Simulation summary

Task: estimate the vdW-DF-cx result for Zn2Na2CSe in P4mm (-2.4% uniaxial deformation along [001]).
Answer: electron effective mass 0.12 electron masses

Task: estimate the LDA result for a two-dimensional crystal of SnGeSb4Te8 (biaxial in-plane strain ε = +1%).
Answer: electron effective mass 0.10 electron masses

Q: What does LDA give for GeSc2TiO6 in R3 (+1% biaxial strain in the (0001) plane)?
A: The electron effective mass is 2.44 electron masses.

Task: estimate the GFN1-xTB (tight binding) result for rock salt silver chloride in Fm-3m (at 4 GPa).
Answer: electron effective mass 0.67 electron masses
In experiments on AgCl (Fm-3m) at ambient pressure, the electron mass is 0.431 m_e (polaron mass, cyclotron resonance).

Q: What does PBE give for BiNa2SbO6 in R3?
A: The electron effective mass is 0.77 electron masses.

Task: estimate the LAK result for ScAlO3 in Cm (remark: doubtful).
Answer: electron effective mass 1.65 electron masses

Task: estimate the PBE result for SrPbZr2O6 in Pmm2 (remark: doubtful).
Answer: electron effective mass 1.26 electron masses

Task: estimate the GFN1-xTB (tight binding) result for W4SSe7 in Pm (+1.2% shear strain between [010] and [001]) (remark: doubtful).
Answer: electron effective mass 0.58 electron masses

Q: What does PBE give for GeSiO4 in C2 (-3.6% biaxial strain in the (001) plane, other dimensions held)?
A: The electron effective mass is 0.58 electron masses.

Q: What does PBE give for Zr3La4O12 in R-3 (-1.6% (10-10) biaxial strain)?
A: The electron effective mass is 1.46 electron masses.

Q: What does LDA give for Ti2SnPb3O9 in Cm (uniaxial ε_[010] = +1%, ε⊥ = 0) (remark: doubtful)?
A: The electron effective mass is 1.23 electron masses.

Task: estimate the PBEsol result for ordered Si0.25Ge0.75O2 in C2.
Answer: electron effective mass 0.50 electron masses

Q: What does LDA give for SnSrO2 in P21/m?
A: The electron effective mass is 0.92 electron masses.

Q: What does PBE+D3 give for GaAlP2 in P3m1 (+0.75% uniaxial strain along [11-20])?
A: The electron effective mass is 0.39 electron masses.

Q: What does r2SCAN give for ScLaSi2O7 in C2 (+2.4% biaxial (010) strain at constant perpendicular cell length)?
A: The electron effective mass is 2.38 electron masses.

Task: estimate the AM05 result for NbTaO5 in Pmc21 (-1.5% uniaxial deformation along [010]).
Answer: electron effective mass 0.72 electron masses

Task: estimate the PBE result for β-yttrium disilicate (+0.8% (100) biaxial strain).
Answer: electron effective mass 0.52 electron masses

Task: estimate the GLLB-SC result for sodium indate in R-3m (+2.4% (0001) biaxial strain).
Answer: electron effective mass 0.36 electron masses

Q: What does PBEsol give for ordered MgTe0.25Se0.75 in P-43m?
A: The electron effective mass is 0.21 electron masses.

Q: What does vdW-DF-cx give for AlB3N2P2 in P-6m2?
A: The electron effective mass is 0.33 electron masses.

Task: estimate the PBE+D3 result for a sheet of CdZnBr4.
Answer: electron effective mass 0.35 electron masses

Task: estimate the LDA result for tin dioxide in P6222.
Answer: electron effective mass 0.34 electron masses
As measured, SnO2 (P42/mnm) has an electron mass of 0.3 m_e (density-of-states).

Task: estimate the PBE result for Sr2BaPAs in P4mm.
Answer: electron effective mass 0.28 electron masses

Q: What does r2SCAN+rVV10 give for ordered In0.5Ga0.5Se in P3m1 (uniaxial ε_[11-20] = +3%, ε⊥ = 0)?
A: The electron effective mass is 0.10 electron masses.

Q: What does optB88-vdW give for ordered Hf0.75Zr0.25O2 in Amm2?
A: The electron effective mass is 0.96 electron masses.

Q: What does r2SCAN give for B4N3P in Cm (+2.4% shear strain between [010] and [100]) (remark: doubtful)?
A: The electron effective mass is 0.43 electron masses.

Q: What does rSCAN give for SnZrHf2O8 in Pmm2?
A: The electron effective mass is 0.47 electron masses.

Task: estimate the TASK result for MnCu2GeS4 in Pmn21 ([001], [100] shear strain component = +4.5%) (remark: doubtful).
Answer: electron effective mass 1.30 electron masses

Task: estimate the PBE result for La8N4Te3Se3 in Pm.
Answer: electron effective mass 0.72 electron masses

Q: What does PBE give for GaCuSSe in Cc (+2.4% (100) biaxial strain) (remark: doubtful: the gap is so narrow that the bands may be inverted)?
A: The electron effective mass is 0.08 electron masses.

Task: estimate the LDA result for Ge2SiN4 in P21/m (+2.4% (001) biaxial strain).
Answer: electron effective mass 0.34 electron masses

Q: What does PBEsol give for Zn2CdMgO4 in Ima2?
A: The electron effective mass is 0.19 electron masses.